When an isolated sheet of BeSe (beryllium selenide) is calculated with r2SCAN+D3(BJ), the ionization energy is 6.0 eV.

When monoclinic InGa$_2$P$_2$Sb (#8) is calculated with r²SCAN, the volume is 25 Å³ per atom.

When rhombohedral K$_4$ZnP$_2$ (#166) is calculated with PET-MAD-S 1.6 (machine-learned potential), the formation energy is -0.5 eV per atom.

We ran Stillinger-Weber (force field) on monoclinic Hg$_2$Zn$_4$S$_2$TeSe$_3$ (#8) and found that its shear modulus (Hill average) is 27.75 GPa, its Young's modulus (Hill average) is 73.62 GPa, its highest zone-centre vibration of the computed cell is 420.0 cm⁻¹, its energy of mixing from HgZn2SSe2 and HgZn2STe2 in the P3m1 structure is 3.41 meV/atom, its Poisson's ratio (Hill average) is 0.327 and its longitudinal speed of sound in a polycrystal is 4.172 km/s.

When Ga replacing Al in orthorhombic Ni$_5$Al (#65) (1 in 6) is calculated with PET-OMat-S (machine-learned potential), the substitution energy is 0.6 eV.

When La replacing W in monoclinic magnesium wolframate (1 in 8) is calculated with GGA-PBEsol, the net spin moment of the cell is 3 μB and the largest spin moment on one atom is 0.603 μB.

We ran HSE06 on monoclinic Ga$_4$P$_3$Sb(010) surface (#8) (5.9 Å film) and found that its mean distance to the nearest neighbour is 2.382 Å, its distance between the film's outermost nuclei is 4.851 Å and its shortest distance between two atoms is 2.313 Å.

When the (100) surface of LiFeCl4 (I-4) (5.6 Å film) is calculated with GGA-PBEsol, the electron affinity is 6.0 eV.

We ran GGA-PBEsol on rhombohedral Ge$_9$C(11$\bar{2}$0) surface (#160) (3.9 Å film) and found that its surface energy is 0.7 J/m².

We ran r2SCAN+rVV10 on a neutral missing I atom (site 3 of 4) in triclinic BiI (bismuth(I) iodide) (#2) (32-atom cell, Bi-rich) and found that its formation energy is 1.3 eV.

We ran GGA-PBEsol on the (010) surface of Hf2TiMoN2 (Amm2) (11.2 Å film) and found that its density of states within about 0.2 eV of the Fermi level is 0.682 states/eV per atom.

We ran LDA on Mg replacing Zn in rhombohedral Sc$_4$AgZn$_2$In (#166) (1 in 8) (remark: doubtful: it includes the strain energy of another functional's geometry) and found that its substitution energy is 0.6 eV.

We ran r²SCAN on B replacing C (site 6 of 8) in orthorhombic Si$_3$C$_4$ (#44) (12.5% B) and found that its density of states within about 0.4 eV of the Fermi level is 0.047 states/eV per atom.

We ran LDA on the (100) surface plane of orthorhombic AgAlS$_2$ (silver thioaluminate) (#33) (16.4 Å film) and found that its ionization energy is 6.2 eV.

When orthorhombic CaMgGe(100) surface (#62) (14.8 Å film) is calculated with r2SCAN+rVV10, the ionization energy is 2.1 eV.

When cubic LiTiIrSn (#216) is calculated with PBEsol+DMFT, the calculated band gap is 1.0 eV.